{"formula": "tetragonal BeLiP", "sg": "P4/nmm", "xc": "r2SCAN meta-GGA", "total (electronic + ionic) dielectric constant used for polaron modeling": 14.6}
{"formula": "double perovskite Ba2CdO6Te", "xc": "r2SCAN+rVV10", "theoretical density [g/cm3]": 7.00, "energy above the convex hull of competing phases [meV atom⁻¹]": -77, "cohesive energy Ec [eV/atom]": 4.79}
{"formula": "cubic FeIr", "sg": "Pm-3m", "xc": "r2SCAN meta-GGA", "theoretical density [g/cm3]": 15.41, "energy above the convex hull of competing phases [meV atom⁻¹]": -58, "cohesive energy Ec [eV/atom]": 6.09, "electronic DOS g(EF) [per eV per atom]": 0.24}
{"formula": "trigonal O4PbV", "sg": "P-3", "xc": "r2SCAN meta-GGA", "theoretical density [g/cm3]": 5.55, "cohesive energy Ec [eV/atom]": 5.06}
{"formula": "KIr2B2", "sg": "I4/mmm", "xc": "r2SCAN meta-GGA", "room-temperature resistivity [μΩ-cm]": 26.6}
{"formula": "AgPH2Se2", "sg": "C2/m", "xc": "HSE06 hybrid DFT", "calculated VBM–CBM gap [eV]": 1.98}
{"formula": "parkerite-type Bi2Rh3Se2", "xc": "DFT (PBEsol)", "calculated VBM–CBM gap [eV]": 0.00}
{"formula": "rhombohedral F6GeIn", "sg": "R-3", "xc": "r2SCAN+rVV10", "net magnetic moment μ [μB/atom]": 0.00}